Crystal & Symmetry & Method & Reflectance (λ = 450 nm) [%] & Reflectance (λ = 550 nm) [%] & Reflectance (λ = 633 nm) [%] & Reflectance (λ = 650 nm) [%] \\
\hline
Ga₄Mg₂Zn₃ & Fmmm, No. 69 & DFT (r2SCAN) & 86 & 84 & 86 & 86 \\